{"compound": "the reaction Ru(dmbd)(CO)3* + O* → Ru(CH3C(CH)C(CH2)CH3)(CO)3* + OH* on Ru(10-11)", "system": "dmbd: 2,3-dimethylbutadiene", "method": "rev-vdW-DF2", "r(C···H) of the scissile bond in the transition structure [angstrom]": 1.48, "H···O distance in the TS geometry (bond making) [angstrom]": 1.30, "imaginary frequency of the transition state (magnitude, rigid slab) [cm^-1]": 1591, "Bader charge on the adsorbate in the transition state (net) [e]": -1.85, "change in forward activation energy on including zero-point energy [eV]": -0.16}